1. BaZn(BO3)F (No. 174): DFT (r2SCAN) m_e* 0.51 m_e
2. K2BaNp2S7 (No. 139): r2SCAN+rVV10 m_e* 7.50 m_e